- amorphous Y$_2$Si$_2$O$_7$ network, reaction Si-O + HF → Si-F + H-O of one molecule with one Si-O bond, one site chosen for a low-lying TS, bond length 1.57 Å, attacked Si neighbors: 4 O, leaving O neighbors: 1 Si + 2 Y, angles to the bond: 125°, 140°: r2SCAN on r2SCAN+rVV10 geometries (remark: the same calculation in r2SCAN+rVV10 missed its lab check on reaction energies; a learned potential made the glass; other bonds change too; the search is unsure in glasses with a metal; the attacked bond doesn't fully break) E(product) − E(empty glass) − E(free molecule) -0.26 eV
- aqueous HF$_2$⁻ attack on the Si-H bond of the silicon native oxide model cluster Si(OSiH$_3$)$_2$(SiH$_3$)-H in the presence of NH$_4$⁺, microsolvated by 3 additional H2O, c(preassociated etchant) = 1 mol/L, associative path: ωB97M-V/SMD//B3LYP-D4 (remark: this method missed its lab check; the change with temperature is unreliable) free energy of activation ΔG$_{act}$ (80 °C, max. rise from reactants or any prior minimum) 72.9 kJ mol⁻¹, lg(k/s⁻¹) per bond from Eyring theory at 80 °C and c(preassociated etchant) = 1 mol/L 2.1